DFT results

According to r²SCAN+rVV10, Si(100) 2×1 with both atoms of every dimer bearing one H, and Cl in place of 1.7 H per nm² (1.18 nm^2 surface supercell) (remark: this method missed its lab check on level shifts) has a valence band edge of the slab, referenced to the vacuum level of -5.59 eV and an absolute conduction band edge energy of the slab (vacuum scale) of -4.18 eV.

At the r²SCAN+rVV10 level, an inhibitor layer of methoxytrimethylsilane (bound by SiMe3(OMe) + H* → SiC3H9* + CH4O) on amorphous SiO2 with 4.1 OH per nm² (1.45 nm² cell, 0.7 molecules per nm²) (remark: one patch of a glass that a learned potential made; the slab has a lower form; this layer may not form) shows an energy of the highest occupied electronic state of the slab with respect to the vacuum level of -7.64 eV and a lowest unoccupied state of the slab, referenced to vacuum of -1.82 eV.